Computed values

1. low-density a-InGaZnO₄ (ρ = 4.75 g/cm³), In atom (bonded to 5 O at 2.06 to 2.30 Å), defect-free, melt-quenched sample 6: r2SCAN with semicore states (remark: such values missed their lab check, which had only other elements; a learned potential made the glass) ¹¹⁵In quadrupolar coupling constant C_Q -165 MHz